First-principles data

## tungsten (110) surface, bare before adsorption, with 10.6 × 10¹⁴ O atoms/cm² adsorbed, removal of one surface atom as WO2(g), 0.85 nm² cell
rev-vdW-DF2//r2SCAN+rVV10 results
remark: not checked against measurements; an upper bound
E_rem, lowest value among the sites found, any ligands sourced from the surface: 8.69 eV

## the reaction Ti(N(CH3)2)2Cl2(g) + 1/2 [AlCl3]2(g) + 3/2 H2(g) → TiAl(s) + 2 CH3NCH2(g) + 5 HCl(g)
optB88-vdW//rev-vdW-DF2 results
remark: this method missed its lab check, putting depositions too far uphill
ΔE_elec of reaction: 9.45 eV
reaction free energy at 200 °C with each gas at 1 bar: 6.40 eV
reaction free energy at 300 °C with each gas at 1 bar: 5.84 eV
reaction free energy at 400 °C with each gas at 1 bar: 5.28 eV

## surface reaction CH3C(CH2)NC_ads → CH2C(CH2)NC_ads + H_ads on NiSi(111), Ni/Si termination
harmonic transition-state theory on r2SCAN+rVV10//rev-vdW-DF2 results
remark: the same calculation in rev-vdW-DF2 missed its lab check on barriers; the barrier may be far too high, as the path may not begin at the reactant's lowest pose
common logarithm of the rate constant of the back reaction in s⁻¹ per site, at 300 °C and unit coverages: 1.7

## amorphous SiO2 with 4.1 OH per nm², reaction O-[C5H13O2Si]* + HfCl4 → O-HfCl3* + [C5H13O2Si]Cl at a full inhibitor layer of trimethoxy(propyl)silane (bound by Si(nPr)(OMe)3 + H* → SiC5H13O2* + CH4O; 2.8 per nm²), 1.45 nm² cell, gas at 10 Pa
transition-state theory on r2SCAN+rVV10 results
remark: not checked against measurements; one patch of a glass that a learned potential made; the slab has a lower form; with estimated vibrations
common logarithm of the net per-site reaction rate in s⁻¹ at 150 °C, competition from other reactions ignored: -23.4
common logarithm of the net per-site reaction rate in s⁻¹ at 250 °C, competition from other reactions ignored: -19.4
common logarithm of the net per-site reaction rate in s⁻¹ at 350 °C, competition from other reactions ignored: -16.6

## Lu-doped wurtzite AlN with Lu on 8.33% of cation sites, (0001) film at 0% biaxial strain, one quasi-random Al44Lu4N48 cell
r2SCAN+rVV10 results
remark: not checked against measurements
piezoelectrically stiffened longitudinal sound velocity along the c axis: 9.41 km s⁻¹

## amorphous SiCN:H with a hydrogen content of 21 at.% (simulation cell Si46N32C26H28), reaction Si-C + NH3 → Si-NH2 + H-C of one molecule with one Si-C bond, at one 1.88 Å bond picked as typical, with the attacked Si bonded to 2 N and 2 C, and the leaving C to 1 H and 3 Si at angles of 109°, 114° and 116° to the bond
transition-state theory on r2SCAN+rVV10 results
remark: not checked against measurements; the glass is a bond-switching model; this glass's gap and easiest reactions may be those of defects; may be several orders of magnitude too high; no tunnelling or back reaction
log10(k/s⁻¹) at 25 °C, with the molecule already next to the bond: -16.3
log10 of the reaction rate per bond in s⁻¹ at 25 °C, in equilibrium with the gas at 1 bar: -16.3

## polar Pca2₁ phase of ZrO2 with 6.25 cat.% Ce, (111) film at -3% biaxial strain, one quasi-random Zr30Ce2O64 cell, lowest unconstrained path found for polarization reversal in 32 formula units
HSE06 on r2SCAN+rVV10 geometries results
remark: not checked against measurements; the path passes a structure below both polar states
activation barrier for ferroelectric switching: 2.1 meV per formula unit

## Co substituting for Al at the coincidence interface of RuAl(110) with Ti-terminated TiN(111), one solute atom per 1.64 nm², matched at 13:21 surface cells, rotated by 11.3°, TiN strained by 1.7% and -1.2%
r²SCAN results
remark: this method missed its lab check; an idealized interface, with no sites tried inside the TiN; the conductor would break within itself first
ΔW_sep per solute atom (Rice-Wang), solute on the TiN fracture surface, negative for embrittlement: 2.28 eV
change in work of separation per unit area, solute on the TiN fracture surface: 0.22 J/m2

## interstitial H near the a-Al2O3/a-InGa3Zn2O8 interface, 1.5 Å into the amorphous InGa3Zn2O8 from interface 2, bonded to 1 O at charge +1, bonded to 1 Al + 1 Zn at charge -1
HSE06 results
remark: one site in one model; shallow levels aren't counted
equilibrium charge state over the entire bandgap of amorphous InGa3Zn2O8: 1 e

## monoclinic (P21/c) Hf0.5Zr0.5O2 with Y on 3.12% of the cation sites, Ga on 3.12% of the cation sites and compensating vacancies on 1.56% of the O sites, stress-free, one quasi-random Hf15Zr15YGaO63 cell
HSE06 on r2SCAN+rVV10 geometries results
remark: not checked against measurements
HOMO energy relative to the polar Pca2_1 phase, anion-aligned: 0.00 eV
CBM relative to the polar Pca21 phase's CBM, anion-aligned: 0.15 eV

## InGaZnO4 with an amorphous structure, Zn atom (bonded to 4 O and 1 H; to 4 O without the defect; 1.74 Å from the defect) at interstitial H (charge -1; as H on metal; nearest metals Zn at 1.6 Å, Zn at 1.7 Å, Zn at 3.0 Å, Ga at 3.1 Å and Zn at 3.2 Å)
LAK on r2SCAN geometries results
remark: such values missed their lab check; a learned potential made the glass; usually not the lowest form at this charge
zinc-67 quadrupolar coupling C_Q: 33.2 MHz

## GaN(0001), with NH2 on three in four of the top Ga atoms and NH3 on the rest, after replacing 2.9 NH2 per nm² by F, reaction NH2(surface) + 1/2 F2(g) → F(surface) + 1/2 N2(g) + H2(g), 1.05 nm² cell
RPBE//r2SCAN+rVV10 results
remark: not checked against measurements; the polar slab has an unscreened field
integral reaction energy at this coverage, averaged from zero coverage: -3.27 eV